Within r²SCAN+rVV10 with HSE06 band edges, Pm-3m Ni3Ge(100)/Fm-3m K2SnCl6(100), lattice match 2 (remark: this method failed a lab check: a barrier's change between two metals on one substrate) is found to have a Schottky barrier Φn of 0.564 eV and a Schottky barrier Φp of 3.13 eV.
Fm-3m Au(111) grown on Imma MgB7(001) was studied in r²SCAN+rVV10, where its shortest film–substrate distance equals 2.14 angstrom and its interface dipole Δ equals 0.927 eV.
P-43n Ag3PO4(110) deposited on F-43m TiNiSn(110) was studied in r²SCAN+rVV10 with HSE06 band edges, where its band offset VBM(Ag3PO4) − VBM(TiNiSn) equals -1.18 eV and its band offset CBM(Ag3PO4) − CBM(TiNiSn) equals -0.00841 eV.
Within r²SCAN+rVV10 with HSE06 band edges, Ia-3 Lu2O3(100) deposited on P4/nmm SnO(001) is found to have a band offset VBM(Lu2O3) − VBM(SnO) of -3.98 eV and a band offset CBM(Lu2O3) − CBM(SnO) of 1.50 eV.
double perovskite NaCa2IO6 was studied in r²SCAN+rVV10, where its magnetic moment equals 0.00 Bohr magnetons per atom.
Within r²SCAN+rVV10 with HSE06 band edges, Pnma SrH2(011) on F-43m CdSe(110) is found to have a band offset VBM(SrH2) − VBM(CdSe) of -1.05 eV and a band offset CBM(SrH2) − CBM(CdSe) of 1.77 eV.
Fddd TiSi2(111) grown on F-43m GaAs(110) was studied in r²SCAN+rVV10, where its shortest film–substrate distance equals 2.36 angstrom and its interface dipole Δ equals 0.168 eV.
Fm-3m Pd(111) grown on Imm2 Cu2GeTe3(101) was studied in r²SCAN+rVV10, where its separation work equals 2.25 J m-2, its shortest film–substrate distance equals 2.36 angstrom and its work function difference (Pd minus Cu2GeTe3) equals 0.723 eV.
I4/mmm TaNi2(112) on C2/m Al2O3(100) was studied in r²SCAN+rVV10, where its shortest film–substrate distance equals 2.19 angstrom and its interface dipole Δ equals 0.624 eV.
P63/mmc Ti(0001) on P21 Te2O5(001) was studied in r²SCAN+rVV10, where its shortest film–substrate distance equals 1.77 angstrom and its interface dipole Δ equals -0.536 eV.
Within r²SCAN+rVV10, Cmcm NiB(010) on P21/c SrBiO3(010) is found to have a shortest film–substrate distance of 1.39 angstrom and an interface dipole Δ of 0.969 eV.
P63/mmc Zr3Al3C5(0001) on Fm-3m CrN(100) was studied in r²SCAN+rVV10 with HSE06 band edges (remark: this method failed a lab check: a barrier's change between two metals on one substrate), where its Schottky barrier Φn equals 0.245 eV and its Schottky barrier Φp equals 1.37 eV.